With PBEsol+DMFT, we obtain for Nb7W [I4/mmm, No. 139] a calculated band gap E_g of 0.00 eV.
Calculations on 3R-niobium disulfide [R3m, No. 160] (pressurized to 1 GPa) with DFT (LDA) yield a cell volume per atom of 17.6 Å^3/atom.
With HSE12s, we obtain for CuGa2PSe2 [I-4m2, No. 119] (in the CuGa2AsSe2 lattice) a calculated band gap E_g of 1.31 eV.
Calculations on Ni3Ge4 [C2/m, No. 12] with DFT (r2SCAN) yield an a of 11.21 Å, a lattice parameter b of 3.729 Å, a lattice constant c of 4.823 Å, a density of 7.892 g cm⁻³, an average distance from each atom to its closest neighbor of 2.387 Å and a conventional unit-cell parameter β of 103.1 deg.
With hybrid DFT (HSE06), we obtain for HfPdAg [I4mm] (-0.5% uniaxial strain along [110]) an average DOS within approximately ±0.2 eV of the Fermi level of 0.257 states/eV per atom and a mean Fermi velocity ⟨v_F⟩ of 7.274 10⁵ m/s.
Calculations on CaSiP2O8 [C2/c] (-3.6% uniaxial strain along [001]) with mBJ yield a calculated direct band gap of 7.986 eV.
Calculations on Sn5S2SeTe2 [R-3m] (-0.8% biaxial strain in the (0001) plane) with hybrid DFT (HSE06) yield a calculated band gap E_g of 0.00 eV.
With DFT (LDA), we obtain for Lu2PN2 [I4/mmm, No. 139] a min. optical phonon freq. at Γ (imag. as negative) of 77.93 1/cm.
Calculations on AuCu I (+0.8% [110] uniaxial strain) with hybrid DFT (HSE06) yield an average DOS within approximately ±0.2 eV of the Fermi level of 0.244 states/eV per atom.
Calculations on SrSiS3 [Pm-3m, No. 221] with TM yield a formation energy per atom of -1.06 eV per atom.
Calculations on lutetium sulfide [R-3m, No. 166] (in the Sc2S3 lattice) with r2SCAN+D3(BJ) yield a calculated direct band gap of 2.444 eV.
With DFT (r2SCAN), we obtain for Mn2RuSn [F-43m, No. 216] (↑↓↑↓ spin order) a magnetic moment of 0.00 μB/atom.
Calculations on C14H22CuN4 [P-1, No. 2] (pressurized to 0.5 GPa) with HSE06+D3(BJ) (remark: doubtful: the cell isn't fully relaxed) yield a magnetic moment of 0.02 μB/atom.
With optB88-vdW, we obtain for La2FeIr4Pb3 [P-4m2, No. 115] a magnetic moment of 0.29 μB/atom.
With DFT (r2SCAN), we obtain for Fe10MnCo [P-1, No. 2] (remark: doubtful: the run may have ended in a false, metastable or unconverged electronic or spin state) a cell volume per atom of 11.6 Å^3/atom.
With DFT (r2SCAN), we obtain for Ti2NiSi2 [P4/mbm, No. 127] a cell volume per atom of 13.7 Å^3/atom.
With vdW-DF-C09, we obtain for BaSrRh2O6 [P3m1, No. 156] an average DOS within approximately ±0.2 eV of the Fermi level of 0.571 states/eV per atom.
Calculations on Mn3CoNi12 [P4/mmm, No. 123] with DFT-PBEsol yield a formation energy per atom of -0.06 eV per atom.
Calculations on Cd2SnS2Te [I4/mmm, No. 139] (in the Pb2SnS2Te lattice) with DFT (LDA) yield an average DOS within approximately ±0.2 eV of the Fermi level of 0.149 states/eV per atom.
With hybrid DFT (HSE06), we obtain for Cd3In2Al [Cmmm, No. 65] an average DOS within approximately ±0.2 eV of the Fermi level of 0.371 states/eV per atom.
Calculations on BaSrPdAg3Ga4 [I212121, No. 24] (+1.5% [001] uniaxial strain) with DFT (r2SCAN) yield an a of 6.362 Å, a lattice parameter b of 6.412 Å, a lattice constant c of 21.80 Å, a density of 6.976 g cm⁻³, an average distance from each atom to its closest neighbor of 2.780 Å and a smallest first-neighbour distance of palladium of 2.576 Å.
Calculations on Cu5Zn4Ga [P4/mmm, No. 123] (in the Cu5Zn4Sn lattice) with r2SCAN+SOC yield an average DOS within approximately ±0.2 eV of the Fermi level of 0.246 states/eV per atom.
Calculations on La2MnZnAs2S2 [P-4m2, No. 115] ((100) biaxial strain, ε = +0.5%) with MACE-MPA-0 (machine-learned potential) yield a cell volume per atom of 23.1 Å^3/atom.
With Stillinger-Weber (force field), we obtain for Cd6TeS5 [P31m, No. 157] a cell volume per atom of 26.2 Å^3/atom.
Calculations on Hg2BeTe3 [I4/mmm, No. 139] with hybrid DFT (HSE06) yield an average DOS within approximately ±0.2 eV of the Fermi level of 0.401 states/eV per atom.
Calculations on VPd3 [P63/mmc, No. 194] with DFT-PBEsol yield a magnetic moment of 0.00 μB/atom.
Calculations on Hg3ZnS4 [P-43m, No. 215] (ordered P-42m structure) with DFT (r2SCAN) yield a cell volume per atom of 24.3 Å^3/atom.
With DFT-PBEsol, we obtain for CaMnO2 [Pmmn, No. 59] (pressurized to 2 GPa) a cell volume per atom of 11.9 Å^3/atom.
Calculations on HfMoSe4 [Cm, No. 8] with r2SCAN+D3(BJ) yield a density of 7.330 g cm⁻³, an average distance from each atom to its closest neighbor of 2.574 Å, an a of 12.90 Å, a lattice parameter b of 3.452 Å, a lattice constant c of 6.090 Å and a conventional unit-cell parameter β of 99.60 deg.
Calculations on Fe2As2O7 [P21/c] with DFT (r2SCAN) yield a magnetic moment of 0.73 μB/atom.
With DFT (r2SCAN), we obtain for WRu4Al3 [I4/mmm, No. 139] a cell volume per atom of 13.7 Å^3/atom.
With DFT (r2SCAN), we obtain for magnesium pyrovanadate [P-1, No. 2] (-0.5% [010] uniaxial strain) an electron band mass of 6.56 m₀.